Simulation summary

CuFeC₅N₆O [I4mm], biaxially strained by -1.2% in the (001) plane
functional: r²SCAN+rVV10
largest spin moment on one atom: 0.722 μB
energy relative to the unstrained cell: 3.307 meV/atom
mean in-plane stress, positive in tension: -2.353 GPa

TaTiO₄ [I4₁md]
functional: r²SCAN+rVV10
largest spin moment on one atom: 0.675 μB

MnIn2S2Se2 [P1], on the lattice of MnGa2S2Se2
functional: r²SCAN
largest spin moment on one atom: 4.252 μB

ZrNiF₆ [Fm-3m], biaxially strained by -0.75% in the (001) plane
functional: AM05+U
largest spin moment on one atom: 1.853 μB

Rb2NiBr5 [I4mm], on the lattice of Cs2NiBr5
functional: MS1
largest spin moment on one atom: 0.950 μB

VBrCl [P3m1]
functional: r²SCAN+rVV10
remark: not the ground state
largest spin moment on one atom: 2.667 μB

Mn₂HgCd₃Te₆ [P3m1]
functional: WC
remark: not the ground state
largest spin moment on one atom: 4.157 μB

MgNiRuZr [F-43m], at the lattice parameters of ZrRuNiIn
functional: PBEsol
remark: doubtful
largest spin moment on one atom: 0.000 μB
Drude plasma energy (mean over directions): 2.578 eV

nickel indium sulfide (NiIn₂S₄) [C2/m]
functional: HSE06
largest spin moment on one atom: 1.592 μB

CoCd₂MgO₄ [R3m]
functional: LDA+U
remark: not the ground state
largest spin moment on one atom: 2.664 μB

FeInB₂O₆ [R-3]
functional: HSE06
remark: not the ground state
largest spin moment on one atom: 4.248 μB

ZnCoBa₂O₂Se₂ [P3m1]
functional: LDA
remark: not the ground state
largest spin moment on one atom: 2.337 μB

CaFeO2 [P4/mmm], on the lattice of CaCuO2
functional: HSE06
largest spin moment on one atom: 3.511 μB

VGeO₄ [I-4], uniaxial [001] strain of -2%
functional: HSE06
largest spin moment on one atom: 0.798 μB

FeLaBa₂O₆ [Fm-3m], at the lattice parameters of Ba₂ScFeO₆
functional: r²SCAN-L
largest spin moment on one atom: 2.319 μB

ilmenite-type sodium manganese trichloride, biaxially strained by -1.5% in the (11-20) plane
functional: optB86b-vdW
largest spin moment on one atom: 4.434 μB

PbVO₂ [R-3m]
functional: r²SCAN
largest spin moment on one atom: 1.580 μB

Tl₃Ce₃Se₂STe₃ [Cm]
functional: r²SCAN
remark: doubtful: the cell isn't fully relaxed
largest spin moment on one atom: 1.009 μB

Au2CrInO4 [C2/m]
functional: PBEsol+U
remark: not the ground state
largest spin moment on one atom: 2.973 μB

TlMoOCl₄ [C2], biaxially strained by +1.5% in the (100) plane
functional: M05-2X
largest spin moment on one atom: 0.912 μB

InCrCu₂O₄ [C2/m]
functional: TM
remark: not the ground state
largest spin moment on one atom: 2.806 μB

V₃Mg₂O₈ [P6₃mc]
functional: r²SCAN
largest spin moment on one atom: 0.838 μB

ScFeB2O6 [R-3]
functional: LDA+U
remark: not the ground state
largest spin moment on one atom: 4.303 μB

RuCaO₄ [I4₁/a]
functional: vdW-DF-cx
largest spin moment on one atom: 0.929 μB